DFT results

Crystal; System; Method; Remark; Result
substitutional H atom in the top layer of Mo(110); H sits at the side of the vacancy, whose formation is included; rev-vdW-DF2; metastable, as the impurity lies lower away from the site; "height of H above the clean surface's top atoms 0.87 Å; displacement of H from the lattice site 1.70 Å; distance from H to the nearest Mo 1.90 Å; Bader charge of H -0.42 e; largest displacement of a host atom 0.09 Å"
H in place of one W atom 3.1 Å below the W(100) surface; H sits at the side of the vacancy, whose formation is included; rev-vdW-DF2; -; "height of H above the clean surface's top atoms -4.34 Å; displacement of H from the lattice site 1.27 Å; distance from H to the nearest W 1.88 Å; Bader charge of H -0.35 e; largest displacement of a host atom 0.11 Å"
substitutional H on the Ti site 4.2 Å below the Si-terminated C49-TiSi2(021) surface; axes a < c < b, H sits at the side of the vacancy, whose formation is included; rev-vdW-DF2; the real surface would probably be partly covered by its own adatoms; "height of H above the clean surface's top atoms -2.82 Å; displacement of H from the lattice site 1.86 Å; distance from H to the nearest Si 1.71 Å; distance from H to the nearest Ti 1.84 Å; Bader charge of H -0.58 e; largest displacement of a host atom 0.18 Å"
H in place of one Mo atom 1.5 Å below the Si-terminated Mo3Si(110) surface; H sits at the side of the vacancy, whose formation is included; rev-vdW-DF2; -; "height of H above the clean surface's top atoms -0.37 Å; displacement of H from the lattice site 1.66 Å; distance from H to the nearest Mo 1.86 Å; Bader charge of H -0.34 e; largest displacement of a host atom 0.19 Å"
saddle-point configuration for an inward H hop at the Si-terminated PtSi(011) surface; axes b < a < c, the most weakly bound atom of an adsorbed layer of 10.1 H atoms/nm² (8 per cell), with the others left on the surface, between its most stable site up to 2.37 Å deep and that 2.37 to 4.73 Å deep; rev-vdW-DF2; -; "height of H above the clean surface's top atoms -3.65 Å; distance from H to the nearest Si 1.72 Å; distance from H to the nearest Pt 1.74 Å; distance from H to the nearest other H of the layer 5.23 Å; Bader charge of H -0.29 e"
transition state for diffusion of H into the stepped Rh(211) surface; 1.4 H atoms/nm², between its most stable site on the surface and that up to 2.15 Å deep; rev-vdW-DF2; -; "height of H above the clean surface's top atoms -1.37 Å; distance from H to the nearest Rh 1.70 Å; Bader charge of H -0.12 e"
H in place of one W atom 1.2 Å below the Si-terminated tetragonal WSi2(112) surface; H sits at the side of the vacancy, whose formation is included; rev-vdW-DF2; metastable, as the impurity lies lower away from the site; "height of H above the clean surface's top atoms -0.29 Å; displacement of H from the lattice site 1.80 Å; distance from H to the nearest Si 1.65 Å; Bader charge of H -0.63 e; largest displacement of a host atom 0.50 Å"